Calculated properties

AlCu3 (R-3m) by DFT-r2SCAN → heat of formation -0.11 eV atom⁻¹ [lab value: AlCu3 (phase not stated): formation enthalpy -16.8 kcal/mol (298 K)]
ReHgNaO4 (Cmcm) by r2SCAN+rVV10 → heat of formation -1.60 eV atom⁻¹
Ti5MnN6 (C2/m) by DFT-r2SCAN → heat of formation -1.70 eV atom⁻¹
Ag2UO8Se2 (P21/c) by DFT-r2SCAN → heat of formation -1.45 eV atom⁻¹
MnPd2Pt8 (C2/m) by DFT-r2SCAN → heat of formation -0.20 eV atom⁻¹
C16H30N2NiO10 (P-1) by r2SCAN+rVV10 → heat of formation -0.42 eV atom⁻¹
ferrobustamite (FeCaSi2O6) by r2SCAN+U → heat of formation -2.92 eV atom⁻¹ [lab value: FeCaSi2O6 (hedenbergite, C2/c): formation enthalpy -2843.4 kJ/mol (298.15 K)]
Y3S2 (R-3m) by DFT-r2SCAN → heat of formation -1.83 eV atom⁻¹